Simulation summary

Crystal	Functional	Remark	d(ad–Zn), shortest, most stable site [Å]	Height above the topmost atom of the clean surface at the most stable adsorption site [Å]	net atomic charge from Bader analysis at the most stable site [e]	abs(μ_spin) on the adatom (Hirshfeld, lowest site) [μB]
single Rh atom adsorbed on Zn(0001)	r²SCAN+rVV10	the adatom is partly embedded, or the surface buckles under it	2.24	1.30	-0.60	0.00